Computed values

With transition-state theory on rev-vdW-DF2//r²SCAN+rVV10, we obtain for MoCl5 adsorbed on TiN(111), with a full layer of F in the places of the next N (0.93 nm² cell) (remark: not checked against measurements) an E_a(molecular desorption, 250 °C) in the Arrhenius rate law of 0.45 eV, a common logarithm of k_des in s⁻¹ for the molecularly adsorbed species leaving intact at 150 °C of 11.6 and a common logarithm of k_des in s⁻¹ for the molecularly adsorbed species leaving intact at 250 °C of 12.6.